CCSD(T)//ωB97X-D3(BJ) predicts that the dipolar dissociation (DD) channel e⁻ + C2F5CN → F⁻ + [CF2CF2CN]⁺ + e⁻ (gas phase) (parent molecule: pentafluoropropionitrile) (remark: not checked against measurements) has a reaction threshold energy from thermochemistry at 0 K of 11.42 eV.
transition-state theory on r2SCAN+rVV10 gives the reaction O-H* + MoCl5 → O-MoCl4* + HCl at a full inhibitor layer of acetylacetone (enol) (bound by Hacac + OH* → C5H7O2* + H2O; 3.6 per nm²) on OH-terminated amorphous Al2O3 (7.2 OH nm⁻²) (1.11 nm² cell, gas at 10 Pa) (remark: not checked against measurements; a surface atom is drawn up, over an unknown barrier; an unconfirmed saddle; one patch of a glass that a learned potential made; the adsorbed precursor is ionized, so this holds only at about one per cell; the slab has a lower form; with estimated vibrations) a log10 of the net turnover frequency in s⁻¹ at 250 °C, neglecting competing reactions of -13.3, a log10 of the net turnover frequency in s⁻¹ at 400 °C, neglecting competing reactions of -10.9 and a log10 of the net turnover frequency in s⁻¹ at 550 °C, neglecting competing reactions of -9.3.
LC-ωPBE-D3(BJ)/SMD//B3LYP-D4 with no outer waters predicts that the aqueous conversion of [Y(HPO4)(H2O)8]⁺ (capped square antiprismatic, singlet, ligand bound by 1 phosphoryl O, protonated at phosphoryl O) to [Y(HPO4)(H2O)6]⁺ (capped trigonal prismatic, singlet, ligand bound by 1 phosphoryl O, protonated at phosphoryl O) (balanced by liquid water; ligand, in any protonation state: phosphate) (remark: not checked against measurements) has a standard free energy change ΔG° at 25 °C of -17.7 kJ/mol.
B2GP-PLYP-D3(BJ)//ωB97X-D3(BJ) predicts that the gas-phase dissociative electron attachment e⁻ + HfCl2(OMe)2 → HfCl2(OMe) + OCH3⁻ (remark: not checked against measurements) has a reaction threshold energy from thermochemistry at 0 K of 3.85 eV.
transition-state theory on HSE06-D3(BJ)//r2SCAN+rVV10 predicts that the etch step (*O)3Si(CF3) + HF(g) → (*O)3SiF + CHF3(g) (HF replacing CF3) on single-silanol-terminated (101) surface of α-cristobalite SiO2 with a hydroxyl density of 4.9 nm⁻² (1.63 nm² cell) (remark: r2SCAN+rVV10 missed its lab check on barriers) has a log10 of the forward rate per vacant site (s⁻¹) from the gas at a reactant partial pressure of 1 Torr and 250 °C of -15.5, a log10 of the forward rate per vacant site (s⁻¹) from the gas at a reactant partial pressure of 1 Torr and 600 °C of -8.1, a log10 of the forward rate constant (s⁻¹) at 25 °C, starting from the adsorbed reactant of -29.4, a log10 of the forward rate constant (s⁻¹) at 250 °C, starting from the adsorbed reactant of -11.1 and a log10 of the forward rate constant (s⁻¹) at 600 °C, starting from the adsorbed reactant of -1.4.
CCSD(T)//ωB97X-D3(BJ) gives gaseous IrBr (name: iridium monobromide) (remark: not checked against measurements; includes a large, rough spin-orbit shift; a ground state's spin is unsure) an adiabatic electron affinity (EA_a) of 2.05 eV and a VDE of the anion of 2.20 eV.
r2SCAN gives a K_Si center in zinc-blende carborundum (charge +1, 2 unpaired electrons) a K displacement from the ideal lattice site of 0.02 angstrom.
r2SCAN+rVV10 predicts that the reaction Si-O + HF → Si-F + H-O of one molecule with one Si-O bond in phosphorus-doped oxide (PSG) with 1 P per 8 Si (Si32P4O74 cell) (at one 1.63 Å bond picked for a low product, with the attacked Si bonded to 4 O, and the leaving O to 2 Si at an angle of 156° to the bond, with the molecule beside it, before it reacts) (remark: the glass is a bond-switching model) has an internuclear distance r between the attacked silicon and the leaving oxygen of 1.67 angstrom, a r(Si_attacked–F_molecule) of 3.14 angstrom, an interatomic distance between the reacting molecule's F and the migrating H of 0.96 angstrom and an O···H distance (leaving atom to transferred atom) of 1.65 angstrom.
DD-PBE0 gives F on O's site in amorphous In-Ga-Zn oxide (In:Ga:Zn = 1:3:6) (at an O site originally bonded to Ga at 1.84 Å, Zn at 1.99 Å, Zn at 2.01 Å, Zn at 2.07 Å) (remark: a learned potential made the glass; not checked against measurements; one site in one model) an energy change on filling the oxygen vacancy from ½F2 (charge 0 before and +1 after, Fermi level at the conduction band edge, negative if favourable) of -4.14 eV and an energy change on filling the oxygen vacancy from ½F2 (charge +2 before and +1 after, Fermi level at the conduction band edge, negative if favourable) of -5.17 eV.
scalar-relativistic r2SCAN gives an isolated system of one neutral nitrogen atom and one neutral tin atom (lowest electronic state found, the interaction energy over the bare nuclei's repulsion) (remark: not checked against measurements) an interatomic screening function at 1.6 Å separation of -0.000342 and an interatomic screening function at 1.8 Å separation of -0.000951.
r2SCAN+rVV10 predicts that a gain peak (mostly the scissor of BH2 bonded to Si) in the infrared difference spectrum (after less before, reacting groups only, field normal to the surface, 20 cm-1 line width) of the step BH3(g) → BH2* + H* (at the two atoms of one dimer (bare Si and bare Si)) on bare Si(001)-2×1 (2.4 nm² cell) (remark: not checked against measurements; this method's intensities are noisy on Si and Ge, and weak ones by twofold or more; the product may have lower forms) has a per-cell gain in infrared absorption intensity, given as that of one equally tall line of 15 km/mol.
rev-vdW-DF2 predicts that adsorbed CH3C on Co(0001) (remark: this method missed its lab check) has a formation energy ΔE_f with respect to gaseous CH4 and H2 of 1.32 eV.
r2SCAN gives Zr on Hf's site next to a vacancy of O in monoclinic HfO2 (space group P21/c) (on the O site with 4 Hf neighbours at a mean 2.20 Å, net spin 1 μB at charge +1 and 0 μB at charge 0, in a metastable form at charge +1) (remark: such values missed their lab check) a reorganization energy in charge state +1, from the optimized geometry of charge state 0 of 0.91 eV, a mean number of phonons emitted (Huang–Rhys factor) on relaxing in charge state +1 from the charge 0 geometry of 27, an effective harmonic phonon energy of the q = +1 potential energy curve in the +1/0 configuration coordinate diagram of 27 meV, a reorganization energy in charge state 0, from the optimized geometry of charge state +1 of 0.91 eV, a mean number of phonons emitted (Huang–Rhys factor) on relaxing in charge state 0 from the charge +1 geometry of 26 and an effective harmonic phonon energy of the q = 0 potential energy curve in the +1/0 configuration coordinate diagram of 27 meV.
ωB97M-V/C-PCM//B3LYP-D4 predicts that the aqueous oxidation of the Si-Si bond of Si(SiH3)(OH)2-SiH3 (a cluster model of silicon) by H2SO5 (3 further explicit waters, etchant at 1 mol/L, its parts already together, one-step oxidation) (remark: this method missed its lab check; B3LYP-D4 and ωB97M-V disagree, so the saddle may be misplaced) has an effective activation Gibbs energy at 25 °C (maximum rise above the lowest preceding minimum, reactants included) of 122.0 kJ/mol and a per-bond log10 TST rate (rate in s⁻¹) for 1 M preassociated etchant at T = 25 °C of -8.6.
harmonic transition-state theory on RPBE//rev-vdW-DF2 predicts that Al(CH3)3(ads) → Al(CH3)2(ads) + CH3(ads) on θ-CuAl2(001) (Al termination, CH3 precoverage 6.8 nm⁻²) (1.46 nm² cell) (remark: the surface itself rearranges; the layer rearranges into a higher form than its reference, and a lower one may exist; the reactant is unbound in this method, so this means little) has a log10 k_f(200 °C) in s⁻¹ of -12.7, a log10 k_f(300 °C) in s⁻¹ of -8.6 and a log10 k_f(400 °C) in s⁻¹ of -5.8.
optB88-vdW//r2SCAN+rVV10 predicts that the reaction Ta(NMe2)5 → Ta(NMe2)4* + NMe2* (Ta(NMe2)5 = pentakis(dimethylamido)tantalum) at a full inhibitor layer of butanethiol (bound by BuSH → C4H9S* + ½ H2; 6.1 per nm²) on clean Cu(111) surface (1.48 nm² cell) (remark: not checked against measurements; a product has no bond to the surface, and might desorb; a surface atom is drawn up, over an unknown barrier) has a reaction energy to the adsorbed products, relative to the separated reactants of 1.80 eV.